Computed values

According to LDA, V3Hg (Pm-3n) has a near-Fermi-level density of states (DOS, window half-width ≈ 0.2 eV) of 1.769 states/eV per atom, a spin polarization near E_F of -7.74 % and a maximum local spin moment of 0.244 Bohr magnetons.
At the GFN1-xTB (tight binding) level, Zr2S (P6_3/mmc) (-1.5% axial strain in the [0001] direction) shows a volume of 24.7 Å3/atom.
According to PET-OMat-S+D3(BJ) (machine-learned potential), Ga2TeS (C2/m) has a bulk elastic modulus of 28 GPa.
According to HSE, YScCu4 (C2/m) has a volume of 16.7 Å3/atom.